Calculations on PtSn4 (P4/nbm) with DFT (r2SCAN) yield a shear modulus of elasticity of 22.6 GPa, a tensile modulus of 61.1 GPa, a negative ratio of transverse to axial strain of 0.35, a ρ of 9.27 g cm⁻³, an incompressibility K of 68.4 GPa and a universal elastic anisotropy index of 0.78.
Calculations on hexagonal Pd6SiAs2 (P-62m) with DFT (r2SCAN) yield a ⟨ε_2^inter⟩ (800–2500 nm) of 32.
Calculations on half-Heusler TbNiSb (F-43m) with hybrid DFT (HSE06) (remark: 4f levels left out) yield a computed minimum vertical gap between the valence and conduction bands of 1.54 eV, a bandgap calculated with spin–orbit coupling (SOC) of 0.45 eV and a computed smallest direct gap including spin–orbit coupling (SOC) of 1.46 eV.
Calculations on monoclinic MnC2O6 (P21/c) with hybrid DFT (HSE06) yield a largest unsigned sphere-projected magnetic moment among manganese sites of 2.69 μB.
With r²SCAN+rVV10, we obtain for orthorhombic PuNa2Br5 (Cmcm) an E_form of -1.8 eV per atom.
With DFT (r2SCAN), we obtain for La5Y7 (C2/m) a ⟨V_Bader⟩(La) of 38.2 Å³ and a ⟨V_Bader⟩(Y) of 32.8 Å³.
Calculations on monoclinic Sr2CN2ICl (Cm) with DFT (r2SCAN) yield a ⟨V_Bader⟩(Sr) of 19.4 Å³, a ⟨V_Bader⟩(C) of 7.0 Å³, a ⟨V_Bader⟩(N) of 19.0 Å³, a ⟨V_Bader⟩(I) of 54.4 Å³ and a ⟨V_Bader⟩(Cl) of 35.1 Å³.
Calculations on tetragonal Ni2HoB2C (I4/mmm) with DFT (r2SCAN) yield a Ho 5d partial density of states at the Fermi level per eV per Ho atom of 0.55, a Ni 3d partial density of states at the Fermi level per eV per Ni atom of 0.82, a B 2p partial density of states at the Fermi level per eV per B atom of 0.26 and a C 2p partial density of states at the Fermi level per eV per C atom of 0.10.
Calculations on Na4Tb3BiS8 (R-3m) with DFT (r2SCAN) yield an energy above the convex hull of 0.0 meV atom⁻¹, a ρ of 4.64 g cm⁻³ and a formation energy per atom including spin-orbit coupling of -1.803 eV per atom.
Calculations on Sr2CaCu3O6 (P4/mmm) with DFT (r2SCAN) yield a shear modulus of elasticity of 46.8 GPa, a tensile modulus of 122 GPa, a negative ratio of transverse to axial strain of 0.30, a ρ of 5.11 g cm⁻³, an incompressibility K of 98.3 GPa and a universal elastic anisotropy index of 1.8.
With DFT (r2SCAN), we obtain for monoclinic Pd2Y3Si4 (C2/m) an elastic stiffness constant C11 of 161 GPa, an elastic stiffness constant C12 of 87.9 GPa, an elastic stiffness constant C13 of 66.2 GPa, an elastic stiffness constant C22 of 190 GPa, an elastic stiffness constant C23 of 90.9 GPa and an elastic stiffness constant C33 of 175 GPa.
Calculations on C22H16N2O14 (P-1) with r²SCAN+rVV10 yield an electron effective mass for density of states calculations of 16 mₑ, an effective DOS N_c (T = 300 K) of 1.6e+21 per cm³, an E_CB2 − E_CB1 of 0.40 eV, a hole mass of 25 mₑ, a density of states effective mass of holes of 14 mₑ and an effective valence band density of states (300 K) of 1.4e+21 per cm³.